Computed values

Si: silicon with 1 F, 3 Si and 1 H added, in charge state +2, structure dc8a3d by DFT-r2SCAN → net change in energy since the start 0.08 eV
HfO2: the (−111) surface of monoclinic HfO2 with 1 C, 1 O and 2 H added, structure 9de0ea by PBEsol → net change in energy since the start -3.32 eV